compound; system; theory; remark; breaking Al-N bond distance at the TS [Å]; imaginary frequency of the transition state (magnitude, rigid slab) [1/cm]; Q_ads^TS (Bader, net) [e]; ZPE correction to the forward barrier [eV]
surface reaction Al(N(CH3)2)_ads → Al_ads + N(CH3)2_ads on Al/Sc-terminated Al3Sc(111); -; rev-vdW-DF2; -; 2.82; 123; -0.37; -0.04
the reaction Al(N(CH3)2)3Cl* → Al(N(CH3)2)2Cl* + N(CH3)2* on Al-terminated θ-CuAl2(001); -; rev-vdW-DF2; -; 2.91; 31; -1.62; -0.05
reaction Al(dmap)I* → AlI* + dmap* on Al/Ni-terminated NiAl(110); dmap: 1-dimethylamino-2-propoxide; rev-vdW-DF2; -; 3.33; 46; -0.31; -0.07
Al(Me-amd)Cl* → AlCl* + Me-amd* on the Al/Rh-terminated RhAl(110) surface; Me-amd: N,N'-dimethylacetamidinate; rev-vdW-DF2; -; 2.77; 70; 0.04; -0.01
dissociation of Al(N(CH3)2)3Cl* into Al(N(CH3)2)2Cl* and N(CH3)2* on Al/Co-terminated CoAl(110); -; rev-vdW-DF2; the program warned about an electronic state; 2.50; 80; -0.54; -0.06